Computed values

a single Fe adatom at an A step (with a square microfacet) of Ir(111) was studied in r²SCAN+rVV10 (remark: this method missed its lab check on metal adatoms), where its ΔE_ads at the bottom of the step, from the free atom (negative for exothermic adsorption) equals -5.775 eV.

An O atom (bonded to 2 In and 1 Ga at 1.84 to 2.15 Å) in amorphous indium gallium zinc oxide with an atomic ratio of In:Ga:Zn = 10:1:1 (undefected host, quenched structure no. 7) was studied in HSE06 on r²SCAN geometries (remark: such values missed their lab check; a learned potential made the glass), where its electric quadrupole coupling constant C_Q of the O-17 nucleus equals 5.27 MHz.

the gas-phase protolysis Al(C2H5)2Cl + HCl → Al(C2H5)Cl2 + C2H6 was studied in ωB97M-V//ωB97X-D3(BJ), where its enthalpy of reaction at 298 K equals -165.0 kJ/mol, its ΔrG(100 °C, 1 bar) equals -168.1 kJ/mol, its ΔrG(200 °C, 1 bar) equals -169.2 kJ/mol, its ΔrG(300 °C, 1 bar) equals -170.0 kJ/mol and its ΔrG(400 °C, 1 bar) equals -170.8 kJ/mol.

An O atom (neighbours Zn at 1.90 Å (which has 4 O), Zn at 1.95 Å (4 O), Zn at 1.97 Å (4 O), Zn at 2.05 Å (4 O)) in a-InZnO (In:Zn = 1:3) (defect-free quenched configuration #7, spectral broadening 1 eV, measured ZnO peak used as the energy calibration standard) was studied in LAK with a full core hole on r²SCAN geometries (remark: not checked against measurements; a learned potential made the glass), where its O K-edge XANES peak height (absolute cross section, peak 1 of 2) equals 0.95 Mb and its peak absorption cross section at the oxygen K edge (2nd peak out of 2) equals 0.55 Mb.

Within PBEsol on r²SCAN geometries, a substitutional vanadium atom occupying the silicon site at the (0001) stacking fault of type I3 (T2) in hexagonal Si (space group P63/mmc) (in the q = +1 charge state) (remark: not checked against measurements; the charge may not stay on the guest; the cell has no gap, so the charge may not stay on the guest) is found to have an E_seg at the site nearest the fault plane, negative for binding of 0.050 eV and an E_seg at the most stable site near the fault, negative for binding of 0.007 eV.

An O atom (bonded to 1 In and 3 Zn; 3.69 Å from the defect) at interstitial H (charge -1; as a hydroxyl; nearest metals Zn at 2.7 Å, In at 2.7 Å, Zn at 2.8 Å, Zn at 3.1 Å and Zn at 3.1 Å) in amorphous In-Zn oxide (In:Zn = 1:2) was studied in HSE06 on r²SCAN geometries (remark: such values missed their lab check; a learned potential made the glass; it may ionize in a larger cell; metals trap two of the electrons, and in HSE06 such forms are almost never as stable as charge +1; includes a lasting rearrangement of the glass), where its electric quadrupole coupling constant C_Q of the O-17 nucleus equals 2.70 MHz.

Mg-doped GaSb (F-43m, 6.25% of Ga sites substituted, 1.1×10²¹ cm⁻³) (neutral dopant repeated periodically, cell clamped at the dopant-free r2SCAN+rVV10 lattice, SO coupling ignored) was studied in LAK on r²SCAN geometries (remark: not checked against measurements), where its CBM-referenced L-valley energy of the dopant-free host equals 0.132 eV, its L-valley energy relative to the conduction band edge (doped minus undoped) equals -0.035 eV, its undoped-host conduction valley offset from the CBM at 0.81 along Γ→X equals 0.467 eV and its shift in CB valley position relative to EC after doping, at 0.81 of the distance from the zone center to X equals -0.053 eV.

An In atom (bonded to 5 O; 3.83 Å from the defect) at interstitial H (charge -1; as H on metal; nearest metals In at 1.9 Å, In at 2.0 Å, Zn at 2.7 Å, Ga at 2.9 Å and In at 3.4 Å) in amorphous indium gallium zinc oxide with an atomic ratio of In:Ga:Zn = 3:1:1 was studied in HSE06 on r²SCAN geometries (remark: such values missed their lab check, which had only other elements; a learned potential made the glass; usually not the lowest form at this charge), where its ¹¹⁵In nuclear quadrupole coupling constant (C_Q) equals 119 MHz.